Computed values

## AlMe3 adsorbed on GaAs(110), with one OH on each top Ga and one H on each top As, coverage 0.74 per nm², intact
r2SCAN+rVV10 results
remark: the surface is metastable, as it has a lower form; at best metastable, as a reacted form is lower in r2SCAN+rVV10
shortest Al_ads–O_surf bond distance: 1.91 Å
largest adsorption-induced change in Al-C bond length: 0.039 Å

## Ru(0001) with 6.0 Cl per nm² on its terrace, etch step *RuO3 + *Cl → RuO3Cl(g) (the Ru is an adatom, and takes Cl from the terrace), 1.01 nm² cell
rev-vdW-DF2//r2SCAN+rVV10 results
remark: not checked against measurements; a higher saddle may lie on the way; the product is barely a minimum; the saddle may be that of another motion
backward barrier from the adsorbed product state: 0.01 eV

## the gas-phase ion-pair formation e⁻ + LaOF → LaO⁺ + F⁻ + e⁻
B2GP-PLYP-D3(BJ)//ωB97X-D3(BJ) results
remark: not checked against measurements
reaction threshold energy from thermochemistry at 0 K: 7.97 eV

## ZrO2 [P42/nmc], vanadium (V, which isn't a vacancy) on Zr's site
DD-RSH-CAM results
remark: less sure for a partly filled d or f shell; this method missed its lab check
transition level ε(-/2-) measured from the VBM: 5.29 eV
transition level ε(-/2-) measured down from the CBM: 1.37 eV

## NH3 on Ir(111) with 7.8 preadsorbed F atoms per nm², 1.03 nm² cell
rev-vdW-DF2 results
smallest bond length between N of the adsorbate and Ir of the surface: 2.09 Å
r(N–H) within the adsorbate: 1.03 Å

## reaction Ni(acac)* + O* → Ni(CH3C(O)CHC(CH2)O)* + OH* on Ni(111), acac: acetylacetonate
r2SCAN+rVV10//rev-vdW-DF2 results
remark: this method puts whole depositions too far uphill
reaction energy with each species adsorbed separately: -0.37 eV

## wet-etch step in which HCl in water breaks the In-O bond of the In2O3 cluster model In(OH)F(H2O)-OIn(OH)2(H2O), 3 further explicit waters, etchant at 1 mol/L, its parts already together, a path on which the metal first binds the new group
ωB97M-V/SMD//B3LYP-D4 results
remark: this method missed its lab check; includes the metal's uptake of water; the metal may hold too few waters; forms with a further bridge, which can be much lower, were left out
ΔG of the reactant complex vs. separated reactants (25 °C): -98.2 kJ/mol
relative Gibbs energy of TS1 (In-Cl formation, 25 °C, separated reactants taken as zero): -53.2 kJ/mol
ΔG of the intermediate vs. separated reactants (bond intact, new ligand other than H2O on the metal, 25 °C): -116.6 kJ/mol
G_rel(TS2) at 25 °C (In–O bond rupture, isolated reactants = 0): -72.2 kJ/mol
free energy of the product complex with respect to the isolated reactants at 25 °C: -74.9 kJ/mol

## a-SiO2 (4.1 OH/nm²), C atom (in a molecule with no bond to the surface; bonded to H and 2 C; one of 5 alike) of intact adsorbed aniline, coverage 0.69 per nm²
r2SCAN on r2SCAN+rVV10 geometries results
remark: one small patch, and a learned potential made the glass; the surface is metastable, as it has a lower form
ground-state q_Bader(C): 0.05 e
q_Bader(C) with the core hole (hole charge included): -1.24 e
extra electrons in the adsorbate's Bader volumes with the core hole relative to the ground state (overestimate of charge transfer): 0.07
initial-state C 1s CLS range over like atoms (max − min): 0.22 eV

## the aqueous equilibrium [TaF5(H2O)2] + F⁻ ⇌ [TaF6]⁻ + 2 H2O
r2SCAN-D4/SMD//B3LYP-D4 with no outer waters results
remark: the same calculation in ωB97M-V/SMD missed its lab check; the method's mean absolute error on like measurements is 8.8 log units
decadic logarithm of the complexation constant at 25 °C: 30.1

## interstitial H in amorphous In-Ga-Zn oxide (In:Ga:Zn = 1:1:4), mean over samples, Fermi level at the conduction band minimum, against ½H2
HISS results
remark: a learned potential made the glass; the activation energy is too high, to judge by measurements
ΔE_f(min) + ΔE_m(long-range) for charge state +1: 0.70 eV

## surface reaction CH3CH2CH2_ads → CH3CH2CH_ads + H_ads on single-crystal Pt(111)
r2SCAN+rVV10//rev-vdW-DF2 results
remark: not checked against measurements
reaction energy with each species adsorbed separately: -0.17 eV

## (01-12) InF3, reaction In* + F* + SiBr4(g) → InBr* + SiFBr3(g) at a top In atom (originally bonded to 6 F), 1.17 nm² cell
ωB97M-V//r2SCAN+rVV10 results
remark: not checked against measurements
ΔE of ligand uptake: -1.04 eV

## wurtzite indium nitride, Cr interstitial defect (Cr_i), with the pure elements as reservoirs
r2SCAN with HSE06 band edges results
remark: an unsure finite-size correction; a lower state may be missing; not checked against measurements
formation energy with the Fermi level at midgap: -0.02 eV
most stable charge state with the Fermi level at midgap: 3 e

## monoclinic hafnium oxide [P2_1/c], H interstitial defect (H_i), charge -1, C1 symmetry, local vibrational mode: the highest of 3
r2SCAN meta-GGA results
vibrational frequency in the harmonic approximation: 1538 cm^-1
harmonic wavenumber with deuterium substituted for the hydrogen atom of the defect: 1101 cm^-1

## 2×1-reconstructed (100) face of silicon with one hydrogen atom chemisorbed on every dimer atom, band of the bend of SiH bonded to Ru and three Si (the higher in wavenumber of 2 such; one mode per cell) at the reacting site after the step Si-H* + RuCp2 → Si-Ru(C5H5)* + CpH, 1.2 nm² cell
rev-vdW-DF2 results
remark: the product may have lower forms
vibrational frequency in the harmonic approximation: 733 cm^-1

## bare tungsten(110), reaction [C11H19O2]* + HfCl4 → Cl* + [C11H19O2]HfCl3* at a full inhibitor layer of 2,2,6,6-tetramethyl-3,5-heptanedione (enol) (bound by Hthd → C11H19O2* + ½ H2; 1.3 per nm²), 1.48 nm² cell
r2SCAN+rVV10 results
remark: not checked against measurements; from a constrained structure, not a true saddle; the top may be a constrained point on the way into the layer
saddle-point energy relative to the isolated reactants: 0.19 eV